Computed values

β-ZrF₄ (1̄11) surface, reaction Zr(HCOO)3* + F* → Zr vacancy + ZrF(HCOO)3(g) at a top Zr atom (originally bonded to 6 F), 1.80 nm² cell / RPBE//r2SCAN+rVV10 (remark: not checked against measurements) / energy required for desorption of the etch product 0.14 eV
SiH2Cl2 adsorbed on Si-terminated NbSi2(10-12) precovered with 16.9 Nb per nm², 1.53 nm² cell / rev-vdW-DF2 (remark: this method missed its lab check on clean surfaces; the surface itself rearranges; an adsorbed state may be short-lived; it may split as it lands; the layer has a lower arrangement that the search missed; the layer is metastable) / energy of adsorption (negative = exothermic) -3.17 eV
reaction Rh(C2H4)2(Cp)* → Rh(C2H4)2* + (Cp)* on Rh(111) precovered with 5.1 O per nm², 1.57 nm² cell / optB88-vdW//rev-vdW-DF2 (remark: the same calculation in rev-vdW-DF2 missed its lab check on clean surfaces' barriers; only an estimate, as no saddle converged) / E_TS − E_IS, with the adsorbed reactant as initial state 1.03 eV
Al₇BN₈ in No. 8, Bi_B center, an ordered alloy / DD-RSH-CAM / zero-phonon line energy E_ZPL for capture of an electron by the defect with charge +1 3.30 eV / lattice relaxation energy for electron capture by the +1 charge state 0.73 eV / average phonon energy ⟨ħω⟩ for electron trapping at a defect of charge +1 83 meV / lower-bound estimate of the Huang–Rhys parameter S for electron trapping in charge state +1 8.8 / classical nonradiative multiphonon (NMP) barrier for electron capture in charge state +1 2.27 eV / emission peak energy for radiative electron capture in charge state +1 2.57 eV
amorphous In-Zn oxide (In:Zn = 5:1), O atom (bonded to 3 In and 1 Zn; 2.91 Å from the defect) at interstitial H (charge +1; as a hydroxyl; nearest metals Zn at 2.4 Å, In at 2.6 Å, Zn at 2.7 Å, In at 2.7 Å and In at 2.8 Å) / r2SCAN (remark: such values missed their lab check; a learned potential made the glass) / ¹⁷O QCC (C_Q) 1.68 MHz / quadrupolar asymmetry 0.72
nonpolar orthorhombic Pbcn polymorph of HfO₂ at cation fractions of 9.38% Al and 9.38% V, stress-free, one quasi-random Hf26Al3V3O64 cell / r2SCAN+rVV10 / ECN of O 2.7 / mean bond length of oxygen atoms 2.015 angstrom
zircon-type HfSiO₄, (La_Hf + Y_Hf) complex, charge 0, spin 1, about C1 symmetry, nucleus: La with 8 O at 2.29 to 2.48 Å, part of the defect, 4.84 Å from the atom with the most spin / HSE06 (remark: the defect's images may have set the spin's place; the isotropic part lacks core polarization) / lanthanum-139 principal hyperfine constant closest to zero -0.73 MHz / middle eigenvalue of the ¹³⁹La hyperfine interaction tensor (ordered by absolute value) 12.3 MHz / largest-magnitude principal value of the ¹³⁹La hyperfine tensor 54.8 MHz
Co(CO)₄ adsorbate on the CoAl(110) slab with mixed Al–Co termination and a pre-existing H adlayer of 4.4 atoms/nm², 0.91 nm² cell / rev-vdW-DF2 (remark: this method missed its lab check on clean surfaces; it may split as it lands; an adsorbed state may be short-lived) / adsorption energy difference from the bare surface (positive if weaker) 0.10 eV
Ni₂Al₃ in No. 164, freestanding [0001]-oriented nanowire, 1.19 nm in diameter,, 40 atoms per repeat, as Al24Ni16 / r2SCAN (remark: this method missed its lab check on elements' work functions) / workfunction ϕ 4.58 eV
MgO, Ptᵢ center, in the lowest form on its migration path / r2SCAN (remark: not checked against measurements) / relaxation volume in charge state 0 36.4 Å³
HfZrO₄ in No. 7, Cr_Hf center, polar orthorhombic phase, Hf and Zr in alternate (001) planes, charge 0, spin 1, about C1 symmetry / r2SCAN on HSE06 geometries / N↑ − N↓ summed over all Cr atoms 2.02 electrons / N↑ − N↓ summed over all Hf atoms 0.01 electrons / N↑ − N↓ summed over all O atoms -0.05 electrons / N↑ − N↓ summed over all Zr atoms 0.02 electrons
reaction Ni(CH2CHCH2)Cp(g) + 3/2 CH3OH(g) → Ni(s) + 8/3 CH3CHCH2(g) + 3/2 CO(g) / ωB97M(2) with measured sublimation enthalpies (remark: the same calculation in ωB97M-V missed its lab check) / ΔH_r at 298 K 0.80 eV
Ta2N in P-31m, Ir migration by the vacancy mechanism, on Ta's site, paired with a vacancy of Ta / RPBE on r2SCAN geometries (remark: not checked against measurements) / vacancy–solute binding energy, positive for attraction 0.30 eV
Mo₃Si in No. 223, Cr in solid solution, rich limits set by the pure elements or spontaneous vacancies, ignoring other compounds / RPBE on r2SCAN geometries (remark: the same calculation in r2SCAN missed its lab check) / equilibrium activation energy for diffusion by the Mo vacancy mechanism, relative to its most stable site (Mo-rich limit) 4.45 eV / equilibrium activation energy for diffusion by the Mo vacancy mechanism, relative to its most stable site (Si-rich limit) 4.04 eV
wurtzite GaN in P63mc, Be on Ga's site next to a vacancy of N, charge +1, spin 1/2, about C3v symmetry / PBEsol on HSE06 geometries (remark: this charge is never the stable one) / N↑ − N↓ summed over all Be atoms 0.03 electrons / N↑ − N↓ summed over all Ga atoms 0.61 electrons / N↑ − N↓ summed over all N atoms 0.36 electrons
H-terminated Ge(110) surface, one H atop each top Ge atom, after Br substitution of 0.7 H nm⁻², 1.36 nm² cell / r2SCAN+rVV10 / number of broken back bonds per cell 0
Pt₂Al₃ in No. 164, freestanding [0001]-oriented nanowire, 1.25 nm in diameter,, 40 atoms per repeat, as Al24Pt16 / RPBE on rescaled r2SCAN geometries (remark: not checked against measurements) / energy ΔE above the bulk crystalline phase (T = 0 K) 0.444 eV atom⁻¹ / surface excess energy based on nominal area at 0 K 1.36 J/m^2
diffusion of the interstitial O along the coincidence interface of RhAl(110) with O-terminated α-quartz SiO2(0001), matched at 10:6 surface cells, rotated by 0°, SiO2 strained by 0.9% and -1.1% / r2SCAN (remark: this method missed its lab check; an idealized interface; metastable, as the host can rebuild around the defect; some host atoms leave their sites in the lowest form) / defect segregation energy with respect to bulk RhAl (negative = bound) -2.76 eV
adsorbate-free GaSb(110), reaction As (adatom) + Sb (top layer) → As (top layer) + Sb (adatom) (incorporation of an adatom), 1.58 nm² cell / RPBE//r2SCAN+rVV10 (remark: not checked against measurements; includes a rearrangement of the surface) / incorporation energy (negative if favourable) -0.28 eV
α-cristobalite SiO₂(101) at a hydroxyl coverage of 4.9 nm⁻² (one OH per silanol Si), reaction O-BCl2* + H2 → O-BHCl* + HCl (co-reactant's ligand exchange; following O-H* + BCl3 → O-BCl2* + HCl; the grafted B is bonded to one O of the surface), 1.63 nm² cell / HSE06-D3(BJ)//r2SCAN+rVV10 / computed thin-slab band gap with surface states for the starting surface 7.48 eV / highest occupied orbital energy E_HOMO of the unreacted slab (vacuum level at zero) -8.95 eV / lowest unoccupied orbital energy of the unreacted slab on the vacuum scale -1.47 eV / computed thin-slab E_g at the TS including surface states 7.29 eV / computed E_gap (thin slab, incl. surface states, after reaction, any gas product removed) 7.64 eV / energy of the slab's highest occupied state with respect to vacuum after reaction and desorption of any gaseous byproduct -9.07 eV
Si(100)-(2×1) with the dangling bond of each dimer atom saturated by H, band of the symmetric Ir-O stretch of O bonded to C and Ir (mixed with the C-C stretch of CH3 bonded to C; one mode per cell) at the reacting site after the step Si-H* + Ir(acac)3 → Si-Ir(acac)2* + Hacac, 1.2 nm² cell / PBEsol (remark: not checked against measurements; the product may have lower forms) / IR band intensity per simulation cell (electric field along the surface normal) 0.0 km/mol
surface reaction CH₃CH₂OH_ads → CH₃CHOH_ads + H_ads on Mo(110) with 4.5 × 10¹⁴ cm⁻² of preadsorbed N(CH₃)₂, 1.12 nm² cell / r2SCAN+rVV10//rev-vdW-DF2 (remark: the same calculation in rev-vdW-DF2 missed its lab check on clean surfaces' barriers; the layer rearranges into a higher form than its reference, and a lower one may exist) / E_TS − E_IS, with the adsorbed reactant as initial state 0.76 eV / reverse E_a relative to isolated adsorbed products 1.19 eV / energy of the activated complex relative to the reactant in the gas phase 0.39 eV
NiF₂(110), reaction Ni* + 2 F* + CH3OH(g) → Ni vacancy + NiF(OCH3)(g) + HF(g) at a top Ni atom (originally bonded to 5 F), 1.20 nm² cell / HSE06-D3(BJ)//r2SCAN+rVV10 (remark: r2SCAN+rVV10 missed its lab check on which materials etch) / energy change of the overall reaction per etched atom 5.25 eV
Cu on the Si site at the coincidence interface between tetragonal WSi₂(110) and N-terminated TiN(111), one solute atom per 0.71 nm², matched at 4:9 surface cells, rotated by 0.2°, TiN strained by 1.2% and 0.4% / RPBE (remark: not checked against measurements; an idealized interface, with no sites tried inside the TiN) / energy of the solute at its most stable segregation site minus that on a substitutional site in bulk WSi₂ -0.06 eV
amorphous Si₃N₄ surface terminated with 4.3 NH₂ and 4.3 NH groups per nm², gain peak (mostly the antisymmetric N-C stretch of CH3 bonded to N) in the infrared difference spectrum (after less before, reacting groups only, field normal to the surface, 20 cm-1 line width) of the step N-H* + Hf(NMe2)4 → N-Hf(NMe2)3* + HNMe2, 1.2 nm² cell / r2SCAN+rVV10 (remark: not checked against measurements; one small patch, and a learned potential made the glass; the product may have lower forms) / IR band strength gained per cell, quoted for a single line with the same peak height 9.2 km/mol
clean TiN(100) surface, one impact of a neutral 25 eV H atom, incident along the normal, on a line that passes 1.08 Å from N at the top and 1.12 Å from Ti 0.2 Å below the top, slab at 0 K, depths below the host's highest atom, negative above it / r2SCAN molecular dynamics (remark: the slab is thin for this impact; one trajectory, not a mean; leaves out the loss to the electrons, which may be larger) / instantaneous depth of the bombarding particle 0.1 fs into the trajectory -2.61 angstrom / instantaneous depth of the bombarding particle 1 fs into the trajectory -1.98 angstrom / instantaneous depth of the bombarding particle 1.9 fs into the trajectory -1.35 angstrom / instantaneous depth of the bombarding particle 2.8 fs into the trajectory -0.72 angstrom / instantaneous depth of the bombarding particle 3.8 fs into the trajectory -0.10 angstrom / instantaneous depth of the bombarding particle 4.8 fs into the trajectory 0.52 angstrom
fluorinated anatase TiO2(101), with 5.2 terminal F and 5.2 bridging F per nm², surface Ti atom (bonded to F and 4 O, and to O of the adsorbate; 1.8 Å below the adsorbate-free surface's top heavy atom) beside reacted MoO2Cl2 (turned into Cl2FMoO2 (with F from the slab, on F and Ti)), coverage 0.86 per nm² / r2SCAN on r2SCAN+rVV10 geometries (remark: other products may be lower) / initial-state Bader charge of Ti (no core hole) 2.36 e
amorphous phase of CaMgSi₂O₆, one H2 molecule, at one cell's lowest site, centred 2.56 Å from the nearest atom of the undisturbed glass, closest contact H to O 2.37 Å / PBE0-D3(BJ) on r2SCAN+rVV10 geometries (remark: not checked against measurements; a learned potential made the glass) / E_sol (vs. free gas, < 0 if bound) -0.06 eV
amorphous In-Ga oxide (In:Ga = 1:1), hydroxyl's O at interstitial H (charge -1; with two electrons trapped on metals) / r2SCAN ΔSCF (remark: a learned potential made the glass; without the cell's charged background, about 0.2 eV higher per unit of positive charge; some sites may ionize in a larger cell; some sites aren't minima in HSE06; most sites include a lasting rearrangement of the glass; most sites are probably less stable than at charge +1) / ΔBE(O 1s) vs. the defect-free film's O mean, avg. of the 7 sites bonded to 1 In + 1 Ga 0.90 eV
NbAl₃ in No. 139, Pt diffusion via vacancies, on Al's site, paired with a vacancy of Al / RPBE on r2SCAN geometries (remark: the same calculation in r2SCAN missed its lab check) / E_a for diffusion at constant c_v 2.22 eV
O vacancy near the interface of SiO₂ on Si-strained Si₀.₅Ge₀.₅(001), 2.0 Å into the amorphous SiO2 from interface 1, total charge +1, reaction: among the atoms of Si-H-Si, a step that breaks Si-H and forms Si-Si and O-H / HSE06 + transition-state theory with a kT/h prefactor (remark: one path at one site in one model; a more direct path may be much lower; the products have a lower arrangement; not checked against measurements) / common logarithm of the zero-point-corrected back-reaction rate in s⁻¹ at 125 °C -6.8 / common logarithm of the zero-point-corrected back-reaction rate in s⁻¹ at 400 °C 1.5
4H-SiC, (F_C + Ti_Si) complex, 4H polytype, charge 0, spin 1/2, on the hexagonal site of Si and the quasi-cubic site of C, about Cs symmetry, nucleus: Ti with 3 C at 1.99 to 2.08 Å and 1 F at 2.02 Å, part of the defect and with the most spin / r2SCAN on HSE06 geometries / Voronoi spin population of the atom 0.483 electrons